First-principles data

[DFT (PBEsol)] Al3In5As2Sb6 (space group Pm, no. 6): K0 = 47 GPa
[DFT (PBE)] NbTa3C4 (space group Pm-3m, no. 221): K0 = 320 GPa
[DFT (PBEsol)] AlGaInN3 (space group P21, no. 4): K0 = 174 GPa
[PET-OMat-S (machine-learned potential)] Ga2In3Al3P6As2 (space group P1, no. 1): K0 = 67 GPa